Simulation summary

According to PBEsol, the band of the Hf-Cl stretch of Cl bonded to Hf (one mode per cell) at the reacting site after the step HfCl4 → HfCl3* + Cl* on bare α-quartz SiO2(0001), closed by siloxane bridges (1.4 nm² cell) (remark: the product may have lower forms) has a mean length of the stretching bonds of 2.296 Å. According to rev-vdW-DF2, the band of the Si-B stretch of B bonded to two Cl and Si (mixed with the symmetric B-Cl stretch of Cl bonded to B; one mode per cell) at the reacting site after the step Si-H* + BCl3 → Si-BCl2* + HCl on H-terminated Si(100)-(2×1) (one H per dimer atom) (supercell cross-section 1.2 nm²) (remark: the product may have lower forms) has a mean length of the stretching bonds of 2.007 Å.